Simulation summary

We ran PET-MAD, by classical dynamics on anatase-type SnO<sub>2</sub> (space group I4<sub>1</sub>/amd, #141) (element: O, temperature: 1200, vacancies: 2) and found that its log10 of O's ionic conductivity (or its upper limit) at 1200 K with 2% of its sites empty, in dynamics under a universal potential is -1.23 S/cm.